DFT results

NaLiB12C2 (space group No. 6) was studied in r2SCAN meta-GGA, where its isotropic aggregate VS equals 8.784 km/s and its ΘD (elastic) equals 1452 K.
MnCo3Al2 (space group No. 123) was studied in DFT (PBEsol), where its isotropic aggregate VS equals 4.050 km/s and its ΘD (elastic) equals 598.8 K.
Within r2SCAN meta-GGA, ordered MgAs1.75P0.25 (space group No. 1) is found to have an isotropic aggregate VS of 2.433 km/s and a ΘD (elastic) of 272.5 K.
Within PET-OMat-S (machine-learned potential), ordered Al2Te2.5S0.5 (space group No. 8) is found to have an isotropic aggregate VS of 1.858 km/s and a ΘD (elastic) of 189.4 K.
La2ZrScBiSb (space group Imm2) was studied in r2SCAN meta-GGA, where its isotropic aggregate VS equals 2.037 km/s and its ΘD (elastic) equals 219.9 K.
Ba3Rh3CuIr2Sn6 (space group No. 22) was studied in PET-MAD-S 1.6 (machine-learned potential), where its isotropic aggregate VS equals 1.577 km/s and its ΘD (elastic) equals 182.4 K.
Within MACE-MPA-0 (machine-learned potential), IrCoRhAl4 (space group No. 38) is found to have an isotropic aggregate VS of 3.376 km/s and a ΘD (elastic) of 459.9 K.
FeCo3Pt2Ni6 (space group No. 71) was studied in PET-OMat-S (machine-learned potential), where its isotropic aggregate VS equals 2.770 km/s and its ΘD (elastic) equals 404.4 K.
Within DFT (PBEsol), Ag2SiSe3 (space group P21/c) is found to have an isotropic aggregate VS of 1.585 km/s and a ΘD (elastic) of 185.4 K.
Ba2LiAg3In2Ge2 (space group No. 25) was studied in PET-OMat-S (machine-learned potential), where its isotropic aggregate VS equals 1.441 km/s and its ΘD (elastic) equals 163.6 K.
Within DFT (PBEsol), BaRuPtO6 (space group No. 149) is found to have an isotropic aggregate VS of 2.232 km/s and a ΘD (elastic) of 303.9 K.
Rb2NaLiCu2As2 (space group No. 6) was studied in DFT (PBEsol), where its isotropic aggregate VS equals 1.669 km/s and its ΘD (elastic) equals 186.3 K.
Within SevenNet-0 (machine-learned potential), Sr4Ni3PdSe8 (space group No. 12) (remark: doubtful: it relaxed to a cell whose proportions differ from the given one's by over 8%) is found to have an isotropic aggregate VS of 1.554 km/s and a ΘD (elastic) of 175.7 K.
Cd2Hg3SeTe4 (space group C2) was studied in Stillinger-Weber (force field), where its isotropic aggregate VS equals 1.562 km/s and its ΘD (elastic) equals 163.2 K.
NiMoO4 (space group Cmcm) was studied in DFT (PBEsol), where its isotropic aggregate VS equals 3.008 km/s and its ΘD (elastic) equals 431.3 K.
MgCoNi2N (space group No. 123) was studied in r2SCAN meta-GGA, where its isotropic aggregate VS equals 3.659 km/s and its ΘD (elastic) equals 549.4 K.
Within DFT (PBEsol), Ba3SrSeTe3 (space group Amm2) is found to have an isotropic aggregate VS of 1.954 km/s and a ΘD (elastic) of 191.0 K.
Pb2TeO5 (space group C2/m) was studied in DFT (PBEsol), where its isotropic aggregate VS equals 1.337 km/s and its ΘD (elastic) equals 172.8 K.
BaRuV2O8 (space group No. 164) was studied in DFT (PBEsol), where its isotropic aggregate VS equals 2.610 km/s and its ΘD (elastic) equals 350.5 K.
Within r2SCAN meta-GGA, CoNi3Ag2Al6 (space group I4mm) is found to have an isotropic aggregate VS of 3.030 km/s and a ΘD (elastic) of 428.1 K.
Within SevenNet-l3i5+D3(BJ) (machine-learned potential), MgZn5STe4Se (space group Pm) is found to have an isotropic aggregate VS of 1.865 km/s and a ΘD (elastic) of 209.7 K.
Fe2Cu4AlIn7 (space group No. 5) was studied in PET-OMat-S (machine-learned potential), where its isotropic aggregate VS equals 1.760 km/s and its ΘD (elastic) equals 223.9 K.
Hf2Zr6ON (space group No. 225) was studied in MACE-MPA-0 (machine-learned potential), where its isotropic aggregate VS equals 2.505 km/s and its ΘD (elastic) equals 313.1 K.
Within PET-OMAD-S (machine-learned potential), PbSn3TeSe3 (space group No. 38) is found to have an isotropic aggregate VS of 1.695 km/s and a ΘD (elastic) of 184.9 K.